Simulation summary

ordered HfSb0.25As0.25P0.5 (space group P-6m2); HSE06; calculated band gap: 0.00 eV
CsLiMnTe2 (space group I-4m2), neutral Mn vacancy, 45-atom cell; AM05 (remark: not the ground state); calculated largest eigenvalue gap in the neighborhood of the Fermi level: 0.674 eV; calculated energy separation between the highest filled and lowest empty states: 0.000 eV
Ca3PdAl3Ge2 (space group P-62m); HSE06; calculated band gap: 0.00 eV
Sc3TlB (space group R-3m), C substituting for B, 1 in 7; rev-vdW-DF2 (remark: doubtful: it includes the strain energy of another functional's geometry); substitutional energy: -1.52 eV
In5NP2As2 (space group Cm); r2SCAN+rVV10+SOC (remark: doubtful: it includes the strain energy of another functional's geometry); ΔH_f: -0.24 eV atom⁻¹
ordered In0.6Al0.4As0.2Sb0.8 (space group C2), neutral Vac_Sb (next to 2 Al and 2 In), 30-atom supercell; HSE06; calculated largest eigenvalue gap in the neighborhood of the Fermi level: 0.577 eV; calculated energy separation between the highest filled and lowest empty states: 0.000 eV
FeCo5Al6 (space group Cmmm), (010) surface, t_film = 6.0 Å; PBEsol; surface energy γ: 2.55 J m⁻²
Fe3Ge (space group Fm-3m), Pt substituting for Ge, 1 in 8; PBEsol; substitutional energy: 0.91 eV
ordered Ga0.5In0.5As0.75Sb0.25 (space group Cmm2); HSE06; calculated band gap: 0.30 eV
BaAgSn (space group P4/nmm), (100) surface, t_film = 7.3 Å; PBEsol+SOC; surface energy γ: 0.66 J m⁻²
Fe2Co3Pt4 (space group C2/m); r2SCAN; cell volume per atom: 13.4 A^3/atom
Pt2Cu (space group I4/mmm), (001) surface, 16.7 Å film; r2SCAN; DOS within ~0.2 eV of E_F: 1.269 states/eV per atom
CoPt3 (space group I4/mmm), (100) surface, t_film = 7.6 Å; r2SCAN; mean NN distance: 2.647 Å; slab thickness between the outermost nuclei: 5.787 Å; minimum atomic pair distance r_min: 2.624 Å
BaSr2Cu (space group R3m), Hf_Sr (site 1 of 2), 1 out of 14; r2SCAN+SOC; DOS within ~0.4 eV of E_F: 1.060 states/eV per atom
BaSrCdAs2 (space group Cmc2_1), (100) surface, t_film = 9.0 Å; r2SCAN+D4; surface energy γ: 0.93 J m⁻²
Zr6IrSb2 (space group P-62m); TM; ΔH_f: -0.78 eV atom⁻¹
EuPtSi (space group P213); PBEsol; DOS within ~0.4 eV of E_F: 2.628 states/eV per atom; spin polarisation of the electronic states near the Fermi level: 90.29 %; largest single-site spin moment (m_max): 6.759 μB
WRhCo2 (space group Amm2), neutral Rh_W (site 1 of 2), 32-atom supercell; PBEsol; average nearest-neighbor outward relaxation at the defect site: -0.001 Å; largest atomic shift in the host crystal: 0.022 Å
PbB2Se4 (space group I422), (100) surface, 11.1 Å film; r2SCAN; ionization energy: 5.71 eV
Nb3SiN (space group Cmcm), (110) surface, t_film = 12.5 Å; r2SCAN; surface energy γ: 2.46 J m⁻²
Hf3Cu (space group P4/mmm), (110) surface, 11.0 Å film; HSE06; WF: 3.95 eV
Ru2Co2CuAl5 (space group P4/mmm), (110) surface, 8.4 Å film; HSE06 (remark: doubtful: it includes the strain energy of another functional's geometry); surface energy γ: 2.18 J m⁻²
IrPt3Ni3 (space group R-3); PBEsol (remark: without LO-TO splitting); highest phonon wavenumber at q = 0 (without LO–TO splitting): 251 cm^-1
RhAl4Ge (space group I4_1/amd), (110) surface, t_film = 6.3 Å; r2SCAN; WF: 4.50 eV